formula & system & method & remark & result \\
\hline
HCl on p(2×2)-O/Ir(111), 0.25 ML O in fcc hollows & intact molecule, surface coverage 0.98 nm^-2 & r²SCAN+rVV10 & at best metastable, as a reacted form is lower in r2SCAN+rVV10 & q_ads (Bader, net) 0.12 e; ΔΦ_ads -0.44 eV \\
CH3C(CH2)(O)C(CH)CH2 adsorbed on the Ru (10-11) facet & - & rev-vdW-DF2 & - & total net Bader charge summed over the adsorbate atoms -1.17 e; Δφ on adsorption at 0.93 nm² per adsorbate -0.84 eV; highest harmonic vibrational frequency of the adsorbate 3096 cm^-1 \\
CHCCHCCH adsorbed on Mo(110) & - & rev-vdW-DF2 & - & total net Bader charge summed over the adsorbate atoms -2.11 e; Δφ on adsorption at 1.12 nm² per adsorbate -0.42 eV; highest harmonic vibrational frequency of the adsorbate 3028 cm^-1 \\
pyrrole adsorbed on bare monoclinic WO3(001) & intact molecule, surface coverage 0.92 nm^-2 & r²SCAN+rVV10 & - & q_ads (Bader, net) 0.15 e; adsorption-induced vacuum level shift -0.49 eV \\
acetylacetone (enol) adsorbed on fluorinated bixbyite In2O3(111), with 3.4 bridging F per nm² & coverage 0.56 per nm², intact & r²SCAN+rVV10 & at best metastable, as a reacted form is lower in r2SCAN+rVV10; a bond of the surface opens & q_ads (Bader, net) 0.06 e; adsorption-induced vacuum level shift -0.79 eV \\
SiHCH3 adsorbed on Si-terminated CoSi2(111) & - & rev-vdW-DF2 & - & total net Bader charge summed over the adsorbate atoms 0.22 e; Δφ on adsorption at 1.12 nm² per adsorbate -0.45 eV; highest harmonic vibrational frequency of the adsorbate 3028 cm^-1 \\
H2 adsorbed on hydroxylated monoclinic HfO2(-111), with 2.3 terminal OH, 2.3 bridging OH and 2.3 H2O per nm² & coverage 0.76 per nm², intact & r²SCAN+rVV10 & - & q_ads (Bader, net) 0.01 e; adsorption-induced vacuum level shift -0.07 eV \\
HF/Si(111):CH3, with each top-layer Si bonded to a single CH3 & intact molecule, surface coverage 0.87 nm^-2 & r²SCAN+rVV10 & - & q_ads (Bader, net) -0.03 e; adsorption-induced vacuum level shift 0.52 eV \\
dicobalt hexacarbonyl tert-butylacetylene adsorbed on TiN(111), with a full layer of NH in the places of the next N & intact molecule, surface coverage 0.68 nm^-2 & r²SCAN+rVV10 & an idealized termination & q_ads (Bader, net) -0.44 e; ΔΦ_ads 1.38 eV; modulus of the adsorbate's Hirshfeld-projected spin magnetic moment 0.47 μB \\
CH3CCH2 adsorbed on the W (110) facet & - & rev-vdW-DF2 & - & total net Bader charge summed over the adsorbate atoms -1.03 e; Δφ on adsorption at 1.14 nm² per adsorbate -0.55 eV; highest harmonic vibrational frequency of the adsorbate 2991 cm^-1 \\
Pt(MeCp)Me3 adsorbed on fluorinated α-Al2O3(0001), with 15.3 bridging F per nm² & intact molecule, surface coverage 0.73 nm^-2 & r²SCAN+rVV10 & - & q_ads (Bader, net) 0.03 e; adsorption-induced vacuum level shift -0.02 eV \\
C2H4(ads) on (Al,Ni)-terminated NiAl(110) with Al(CH3)(ads) already present at 6.4 nm⁻² & 0.94 nm² surface supercell & rev-vdW-DF2 & - & total net Bader charge summed over the adsorbate atoms 0.00 e; work-function difference between the surface with and without the adsorbate -0.01 eV; highest harmonic vibrational frequency of the adsorbate 3136 cm^-1 \\
N2 adsorbate on a tetragonal MoSi2(112) slab with Si termination and a pre-existing N adlayer of 9.7 atoms nm⁻² & 1.24 nm² surface supercell & rev-vdW-DF2 & the surface itself rearranges; the layer has a lower arrangement that the search missed; may include a further rebuilding of the surface & total net Bader charge summed over the adsorbate atoms -0.01 e; work-function difference between the surface with and without the adsorbate 0.01 eV; highest harmonic vibrational frequency of the adsorbate 2350 cm^-1 \\
Al(N(CH3)2)(acac) adsorbed on Al/Rh-terminated RhAl(110) & acac: acetylacetonate & rev-vdW-DF2 & - & total net Bader charge summed over the adsorbate atoms 0.49 e; Δφ on adsorption at 1.77 nm² per adsorbate -0.96 eV; highest harmonic vibrational frequency of the adsorbate 3119 cm^-1 \\
pyridine adsorbed on β-Si3N4(0001) with 6.0 OH and 6.0 NH per nm² & intact molecule, surface coverage 0.67 nm^-2 & r²SCAN+rVV10 & the surface is metastable, as it has a lower form & q_ads (Bader, net) 0.09 e; adsorption-induced vacuum level shift -0.88 eV \\
BuSH adsorbed on bare NiSi(010), in the setting Pnma, whose b is the shortest axis & coverage 0.89 per nm², intact & r²SCAN+rVV10 & the thin slab distorts; the surface is metastable, as it has a lower form; at best metastable, as a reacted form is lower in r2SCAN+rVV10 & q_ads (Bader, net) 0.06 e; ΔΦ_ads -0.85 eV \\
atomic H/ZrN(100), clean surface & θ = 0.73 nm⁻² & r²SCAN+rVV10 & the program warned about an electronic state & q_ads (Bader, net) -0.64 e; ΔΦ_ads 0.43 eV; modulus of the adsorbate's Hirshfeld-projected spin magnetic moment 0.00 μB \\
SiHI(ads) on Ti5Si3(0001) with Si/Ti termination & - & rev-vdW-DF2 & the program warned about an electronic state & total net Bader charge summed over the adsorbate atoms -0.92 e; Δφ on adsorption at 1.44 nm² per adsorbate 0.19 eV; highest harmonic vibrational frequency of the adsorbate 1668 cm^-1 \\
adsorbed AlH(CH3) on Al-terminated RuAl(100) & - & rev-vdW-DF2 & - & total net Bader charge summed over the adsorbate atoms 0.23 e; Δφ on adsorption at 1.07 nm² per adsorbate 0.15 eV; highest harmonic vibrational frequency of the adsorbate 3006 cm^-1 \\
adsorbed Co(CO)3(NO) on unpassivated Ge(100) with a p(2×2) buckled-dimer reconstruction & intact molecule, surface coverage 0.78 nm^-2 & r²SCAN+rVV10 & - & q_ads (Bader, net) -0.57 e; adsorption-induced vacuum level shift 0.29 eV \\
Mo(NH2)I2 adsorbate on the mixed molybdenum/nitrogen termination of beta-Mo2N(001) & - & rev-vdW-DF2 & the program warned about an electronic state & total net Bader charge summed over the adsorbate atoms -0.61 e; Δφ on adsorption at 1.08 nm² per adsorbate 0.00 eV; highest harmonic vibrational frequency of the adsorbate 3421 cm^-1 \\
SiSiSi adsorbed on Rh(111) & - & rev-vdW-DF2 & an adsorbate's atoms are at most weakly bonded to each other & total net Bader charge summed over the adsorbate atoms 2.10 e; Δφ on adsorption at 1.01 nm² per adsorbate -0.22 eV; highest harmonic vibrational frequency of the adsorbate 320 cm^-1 \\
SiH3(NMe2) adsorbed on bare InP(110) & coverage 0.68 per nm², intact & r²SCAN+rVV10 & - & q_ads (Bader, net) 0.01 e; adsorption-induced vacuum level shift -0.59 eV \\
GaN(0001) with OH on three of every four top Ga atoms and H2O on the fourth, with adsorbed CO & intact molecule, surface coverage 0.95 nm^-2 & r²SCAN+rVV10 & the slab has an unscreened polarization field; the surface is metastable, as it has a lower form; at best metastable, as a reacted form is lower in r2SCAN+rVV10 & q_ads (Bader, net) 0.00 e; adsorption-induced vacuum level shift -0.02 eV \\
Hf(NH2)Cl(ads) on HfN(100) with Hf/N termination & - & rev-vdW-DF2 & the program warned about an electronic state & total net Bader charge summed over the adsorbate atoms -0.30 e; Δφ on adsorption at 1.03 nm² per adsorbate 0.11 eV; highest harmonic vibrational frequency of the adsorbate 3396 cm^-1 \\
Hf(OMe)4 adsorbed on amorphous SiO2 with 4.1 Si-CH3 per nm² & coverage 0.69 per nm², intact & r²SCAN+rVV10 & one small patch, and a learned potential made the glass & q_ads (Bader, net) -0.03 e; adsorption-induced vacuum level shift -0.48 eV \\
SiH4 adsorbed on AlN(10-10), with one NH2 on each top Al and one H on each top N & coverage 1.08 per nm², intact & r²SCAN+rVV10 & - & q_ads (Bader, net) -0.02 e; adsorption-induced vacuum level shift 0.15 eV \\
Ti(NMe2)4 adsorbed on fluorinated monoclinic ZrO2(-111), with 18.0 F per nm² & intact molecule, surface coverage 0.75 nm^-2 & r²SCAN+rVV10 & the surface is metastable, as it has a lower form; a bond of the surface opens & q_ads (Bader, net) 0.32 e; adsorption-induced vacuum level shift -1.78 eV \\
HNiPr2 adsorbate on the clean (111) surface of copper & intact molecule, surface coverage 1.14 nm^-2 & r²SCAN+rVV10 & - & q_ads (Bader, net) 0.03 e; ΔΦ_ads -1.43 eV \\
CF3COOH adsorbed on diamond(100)-(2×1), with one H on each dimer atom & coverage 0.99 per nm², intact & r²SCAN+rVV10 & - & q_ads (Bader, net) -0.03 e; adsorption-induced vacuum level shift 0.17 eV \\
SF6/H:4H-SiC(0001), with each top-layer Si bonded to a single H & intact molecule, surface coverage 1.02 nm^-2 & r²SCAN+rVV10 & - & q_ads (Bader, net) -0.02 e; adsorption-induced vacuum level shift -0.03 eV \\
Ta(NH)I adsorbed on the N termination of epsilon-TaN(10-11) & - & rev-vdW-DF2 & - & total net Bader charge summed over the adsorbate atoms -0.36 e; Δφ on adsorption at 1.12 nm² per adsorbate 0.28 eV; highest harmonic vibrational frequency of the adsorbate 3333 cm^-1 \\